Calculated properties

amorphous Al2O3 on amorphous SiO2, Si atom (bonded to 3 O at 1.63 to 1.67 Å and 1 Si at 2.37 Å; 1.4 Å from the defect's centre; 2.5 Å into the amorphous SiO2 from the interface) at an O vacancy (charge 0; 3.1 Å into the amorphous SiO2 from the interface) in a stack
functional: PBEsol ΔSCF on HSE06 geometries
remark: atoms' shifts narrowly missed their lab check; one small model of the interface; the frozen core made Si's shifts 12% too large in test molecules
ΔE_B(Si 2p) relative to the same atom in the defect-free system: -0.60 eV
contribution of initial-state effects to the silicon 2p XPS shift compared with the same atom without the defect: -0.16 eV
screening part of the defect-induced Si 2p core-level shift (same atom, with vs. without the defect): -0.44 eV

cubic O3Y2 (Ia-3, #206), nearest-neighbor F_O–Si_Y pair, charge 0, on the Y site with 6 O at 2.25 to 2.33 Å, atom: Si with 3 O at 1.70 to 1.71 Å and 3 Y at 2.90 to 3.01 Å, part of the defect
functional: HSE06 ΔSCF on r2SCAN geometries
remark: such values missed their lab check; the frozen core may make Si's shifts 10 to 20% too large
Si 2p core-level binding energy shift relative to substitutional Si on the Y site in charge state +1: -1.67 eV

Si(001) with an overlayer of SiO2 (model 4), Si atom (bonded to 1 F at 1.57 Å and 3 O at 1.62 to 1.64 Å; bonded to the added F; 3.8 Å into the amorphous SiO2 from the interface) at a Si dangling bond (backed by three O) with added F (charge 0; 4.0 Å into the amorphous SiO2 from the interface) in a stack
functional: PBEsol ΔSCF on HSE06 geometries
remark: atoms' shifts narrowly missed their lab check; one small model of the interface; the frozen core made Si's shifts 12% too large in test molecules; includes this model's interface dipole
Si 2p BE shift (zero at the mean line inside defect-free Si): 3.94 eV
Si 2p core-level shift in the initial-state approximation, relative to the average for atoms inside the silicon in the absence of the defect: 1.49 eV
final-state shift ΔE_FS(Si 2p) from the mean line inside defect-free Si: 2.45 eV

Si0.5Ge0.5(001)/SiO2 heterostructure with the Si0.5Ge0.5 epitaxially strained to Si, Si atom (bonded to 2 Si at 2.33 to 2.34 Å and 1 Ge at 2.38 Å; 0.0 Å from the defect's centre; 0.7 Å into the Si0.5Ge0.5 from the interface) at a Si dangling bond (backed by two Si and one Ge, a model of the Pb1 centre) (charge -1; 0.7 Å into the Si0.5Ge0.5 from the interface) in a stack
functional: HSE06 ΔSCF
remark: atoms' shifts narrowly missed their lab check; one small model of the interface; the alloy is an ordered stand-in; the frozen core made Si's shifts 12% too large in test molecules
ΔE_B(Si 2p) relative to the same atom in the defect-free system: -1.55 eV